Computed values

With Boltzmann equation in PET-MAD, on a structure that the potential relaxed and DFT didn't, we obtain for Al2As4HgSn (#82) (temperature: 300, grain: 50) a MLIP-BTE fraction of phonon thermal conductivity arising from intermode tunneling at 300 K of 1.06 %, a 4-phonon scattering normalised by total scattering for heat-transporting modes at 300 K (phonon Boltzmann equation, MLFF) of 18.1 %, a cutoff MFP giving half of the total lattice thermal conductivity at 300 K by the BTE with a machine-learned force field of 124.0 nm, a lattice thermal conductivity along the a axis at 300 K from the Boltzmann transport equation with a machine learning interatomic potential of 6.01 W/m-K, a lattice thermal conductivity along the b axis at 300 K from the Boltzmann transport equation with a machine-learning potential of 6.01 W/m-K and a lattice thermal conductivity along [001] at 300 K obtained by solving the BTE with MLIP force constants of 4.85 W/m-K.
Calculations on CsMgH3 (Pmmn) with r2SCAN yield a formation energy per atom of -0.3 eV/atom.
With optB86b-vdW, we obtain for Bi4Mg3 (#166) a net spin moment of 0.0 Bohr magnetons per atom.
Calculations on the (010) face of F4N2O2Zn (#14) with r²SCAN+rVV10 yield an E_surf of 0.3 J m⁻².
Calculations on NbSbO4 (Pna21) with MPB, on r²SCAN with the gap of HSE06 yield a smallest centre-to-centre separation of a waveguide pair at λ = 450 nm of 535 nm.
With r2SCAN, we obtain for the (02-21) face of S3SbSc (#161) an E_surf of 0.5 J m⁻².
With DD-RSH-CAM with spin-orbit coupling, we obtain for SrThAsP (F-43m) a calculated VBM–CBM gap of 0.5 eV.
With r²SCANh, we obtain for Be4C5N10Zn (#82) (remark: without LO-TO splitting) a top zone-centre optical mode of 2176 cm-1.
With r2SCAN, we obtain for the (010) face of GeLiMg2P3 (#9) an E_surf of 0.6 J m⁻².
With r2SCAN, we obtain for Co2FeMn (#225) a maximum magnetic moment on an individual atom of 3.14 μ_B, a net magnetization of 2.31 T, a magnitude of the spin polarisation P at the Fermi energy of 29 % and an energy of the lowest non-ferromagnetic order relative to the ferromagnetic state of 243 meV per magnetic atom.
With HSE06, we obtain for AsCuSc2Se2 (#160) a calculated VBM–CBM gap of 0.6 eV.
Calculations on CuGaInPSe2 (#44) with r²SCAN+rVV10 yield a K0 of 72 GPa.
Calculations on C2Y3 (#164) with r2SCAN yield a 300 K resistivity of 8-nm-wide square nanowires from r2SCAN, corrected for spin-orbit interaction where applicable of 53.4 μΩ-cm, a Drude momentum relaxation time of electrons at 300 K in r2SCAN, with any spin-orbit coupling correction included of 28.4 fs, a phonon-limited resistivity at 77 K from the Ziman formula (r2SCAN, including any spin-orbit correction) of 4.67 μΩ-cm, an unscreened free-carrier plasma energy (r2SCAN meta-GGA, any SOC correction included) of 2.03 eV, a temperature coefficient of the phonon-limited resistivity at 300 K (r2SCAN, with any spin-orbit correction) of 0.408 % per K and a resistivity anisotropy ρ_max/ρ_min (r2SCAN, with any spin-orbit correction) of 10.15.
With r2SCAN, we obtain for the (100) face of antiperovskite InNSc3 an E_surf of 1.5 J m⁻².
Measurements on Sb2Te3 (tetradymite, R-3m) find a thermal conductivity of 2.4 W/(m K) (298 K). Calculations on antimony(III) telluride (#62) (temperature: 300) with Boltzmann equation in r²SCAN+rVV10 yield an orientation-averaged phonon thermal conductivity at 300 K from r²SCAN Boltzmann transport calculations of 0.89 W/m-K, a mean phonon Γ/ω at 300 K (r2SCAN BTE) of 3.01 % and a ratio of coherence conductivity κc to total lattice thermal conductivity κL at 300 K (BTE with the r2SCAN functional) of 14.93 %.
With r2SCAN, we obtain for FeCoB (Fmmm) an atomic volume of 9 Å³/atom.
When Zn2SiO4 (willemite, R-3) is measured, the band gap is 5.4 eV and the density is 4 g/cm³ (specific gravity). With HSE06, we obtain for zinc silicate-III (#62) a calculated Eg (direct) of 4.66 eV, a ρ_calc of 4.20 g/cc and a decomposition energy (negative if stable) of 13 meV/atom.
With isotropic Eliashberg theory in r²SCAN, we obtain for H3Li2Pd (#12) (spin-orbit: if heavy) an isotropic Eliashberg Tc of 0.0 K.
Calculations on C2CoPa (#129) with r2SCAN yield a mean linear thermal expansion coefficient at 300 K within the full quasi-harmonic approximation (r2SCAN) of 7.6 ppm/K and a proportion of the positive part of the thermal expansion coefficient α at 300 K cancelled by phonons with Grüneisen parameter γ < 0, from the r2SCAN functional of 0.00 %.
With Boltzmann equation in PET-MAD, on a structure that the potential relaxed and DFT didn't, we obtain for calcite-type aluminum orthoborate (temperature: 300) a direction-averaged lattice thermal conductivity at 300 K from the phonon BTE with a machine-learning interatomic potential of 40.50 W/m-K, a highest principal lattice thermal conductivity at 300 K from the Peierls–Boltzmann equation with a machine-learned force field of 40.89 W/m-K, a lowest directional lattice thermal conductivity at 300 K from the Boltzmann transport equation with a machine-learning interatomic potential of 39.71 W/m-K, a lattice thermal conductivity anisotropy ratio κ_max/κ_min at 300 K (BTE, machine-learned potential) of 1.03, an orientation-averaged phonon thermal conductivity at 300 K excluding phonon-isotope scattering (BTE with MLIP force constants) of 41.07 W/m-K and a mean relative phonon linewidth at 300 K (BTE, machine-learning potential) of 0.59 %.
Calculations on the (213) surface of SrGe2 (I41/amd) with r2SCAN yield a work function of 3.1 eV.
Calculations on AgHgInSe3 (#20) with r²SCAN+rVV10 yield a formation energy per atom of -0.4 eV/atom.
With r²SCAN0, we obtain for GeO4Si (#82) a calculated VBM–CBM gap of 8.1 eV.
Calculations on Cu5Ga2NiS8 (#44) with r2SCAN yield a ρ_calc of 4.43 g/cc, a decomposition energy (negative if stable) of 157 meV/atom, a cohesive energy of the solid of 3.72 eV/atom and a density of states at the Fermi level of 0.58 per eV per atom.
Calculations on O6SnTeZn (#102) with G₀W₀@r²SCAN (with r²SCAN's spin-orbit coupling added) yield a minimum vertical band gap from one-shot GW with spin-orbit coupling of 3.18 eV and a calculated offset of the smallest direct gap above the band gap in G0W0 with SOC of 0.00 eV.
Calculations on Cs2O11P4 (#18) with HSEsol yield an atomic volume of 21 Å³/atom.
Calculations on BaCu2O10PtSr2Y2 (#8) with r²SCAN+U yield a maximum magnetic moment on an individual atom of 0.64 μ_B, a net magnetization of 0.00 T and an energy of the lowest non-ferromagnetic order relative to the ferromagnetic state of -3 meV per magnetic atom.
With r²SCAN, from the optical spectrum, we obtain for Pt5SbSi (#123) a plasma frequency ωp of the free electrons of 3.77 eV.
Calculations on the (21-2) face of GeSi (#4) with r2SCAN (remark: may be polar) yield an E_surf of 1.4 J m⁻².
Calculations on SrSiO3 (Pm-3m) with r2SCAN yield a phonon thermal conductivity κph in the direction where it is highest, from the Boltzmann equation with r2SCAN at 300 K of 17.06 W/m-K.
Calculations on Mn2Si3 (#116) with r2SCAN yield a K0 of 164 GPa.
In the lab, Co2P (Pnma) shows a formation enthalpy of -196 kJ/mol (298 K). Calculations on orthorhombic dicobalt phosphide with r2SCAN yield a formation energy per atom of -0.4 eV/atom.